Simulation summary

formula  symmetry  system  method  remark  result
Ga2Ag2S3Te  C2, monoclinic  +1.5% biaxial strain in the (001) plane  r2SCAN meta-GGA  without LO-TO splitting  highest Γ-point phonon frequency 333 cm^-1
Hg4MgS3Te2  R3m, rhombohedral  -  MACE-MPA-0 (machine-learned potential)  -  lowest zone-centre optic mode frequency (negative when imaginary) 17.50 cm^-1
Ti3Ta3CN2  P3m1, trigonal  -  r2SCAN+SOC  -  volume per atom 13.0 Å^3/atom
MgSiP2O8  C2/m, monoclinic  -  GGA-PBEsol  -  static ε_r 9.2
zirconium ditelluride  R-3m, rhombohedral  +2.4% uniaxial strain along [11-20], other dimensions held  rVV10  -  lowest zone-centre optic mode frequency (negative when imaginary) 89.58 cm^-1
ThSe2Cl2  C2/m  -  r2SCAN+D3(BJ)  -  conduction-band effective mass 0.46 m_e
CoNi3Cu2In2  Fmmm  -  r2SCAN meta-GGA  -  calculated density 9.368 g/cm^3; mean nearest-neighbour distance 2.609 Å; unit-cell parameter a 7.265 Å; b-axis lattice constant 7.491 Å; lattice parameter c 7.710 Å; average distance from Ni to its 12 nearest neighbors 2.648 Å
YBa3  Cmmm, orthorhombic  -  HISS  -  calculated E_gap 0.00 eV
ordered V3Mo0.5W1.5  Amm2, orthorhombic  -  PET-OMAD-S (machine-learned potential)  -  enthalpy of formation -0.08 eV/atom
Cu2GeS3  Imm2  -1.5% uniaxial strain along [010]  MACE-MPA-0 (machine-learned potential)  -  strain energy per atom 1.211 meV per atom; uniaxial stress (tension positive) -1.379 GPa
YNaSeTe  I2_12_12_1, orthorhombic  +1.6% biaxial strain in the (001) plane  GGA-PBEsol  -  volume per atom 31.8 Å^3/atom
Au2CaP4  I4/mmm, tetragonal  -  SevenNet-0 (machine-learned potential)  doubtful: it relaxed to a cell whose proportions differ from the given one's by over 8%  volume per atom 21.2 Å^3/atom
SnGe4Se6  C2/m, monoclinic  -  AM05  -  calculated E_gap 0.00 eV
AgRhWV  Pmmm, orthorhombic  -  HSE06 hybrid DFT  -  lowest zone-centre optic mode frequency (negative when imaginary) 80.41 cm^-1
Sc2SiTe  R-3m, rhombohedral  -  HSE06 hybrid DFT  -  density of electronic states g(E) within roughly 0.4 eV on either side of the Fermi level 0.126 states/eV per atom
RhIr  R-3m, rhombohedral  -  TM  -  density of electronic states g(E) within roughly 0.2 eV on either side of the Fermi level 1.138 states/eV per atom; average Fermi velocity 6.089 10⁵ m/s; polarization-averaged intraband plasma energy 9.706 eV; bare in-plane plasma frequency ω_p,ab 9.810 eV; Drude plasma energy ħω_p along the c axis 9.494 eV; direction-averaged ρλ 3.669 10⁻¹⁶ Ω m²
Ti4GaB2S  P-6m2  -  MACE-MPA-0 (machine-learned potential)  -  lowest zone-centre optic mode frequency (negative when imaginary) 93.95 cm^-1
CuAl3P2Te2  P-4m2  -  PET-OMat-S+D3(BJ) (machine-learned potential)  -  volume per atom 23.2 Å^3/atom
ScGeSbTe4  R3m, rhombohedral  +1.5% biaxial strain in the (0001) plane  rVV10  doubtful: the gap is so narrow that the bands may be crossed or inverted  calculated E_g^dir 0.319 eV
HfScN  P-6m2, hexagonal  -  HSE06 hybrid DFT  -  enthalpy of formation -1.28 eV/atom
GaZnRhIr  F-43m, cubic  +3% biaxial strain in the (110) plane, other dimensions held  optB86b-vdW  -  density of electronic states g(E) within roughly 0.2 eV on either side of the Fermi level 0.280 states/eV per atom; average Fermi velocity 8.179 10⁵ m/s; strain energy per atom 33.14 meV per atom; mean biaxial stress (tension positive) 12.31 GPa
Zn2AgPd2Ca  P-3m1, trigonal  -  DFT-LDA  -  enthalpy of formation -0.48 eV/atom
Hf3Te2  I4/mmm, tetragonal  -  optB88-vdW  doubtful: it includes the strain energy of another functional's geometry  enthalpy of formation -0.59 eV/atom
AlTiIrNb  F-43m, cubic  on the lattice of NbIrCuAl  HSE06 hybrid DFT  -  net magnetic moment μ 0.75 μB/atom